First-principles data

wurtzite GaN with Sc on 50% of the cation sites, (0001) film at -2% biaxial strain, one quasi-random Ga24Sc24N48 cell, single domain | r²SCAN+rVV10 | clamped-ion term e33^(0) -0.93 C/m² | internal-relaxation part of the piezoelectric stress coefficient e33 2.72 C/m² | clamped-ion elastic modulus C33 335 GPa
scandium-doped HfO<sub>2</sub> in the polar Pca2_1 phase, Sc on 6.25% of cation sites with compensating V_O on 1.56% of O sites, (001) film at 0% biaxial strain, one quasi-random Hf30Sc2O63 cell, single domain, axis 1 the long one and 3 along the polarization as counted from fluorite | r²SCAN+rVV10 | clamped-ion term e33^(0) 0.59 C/m² | internal-relaxation part of the piezoelectric stress coefficient e33 -1.83 C/m² | clamped-ion elastic modulus C33 449 GPa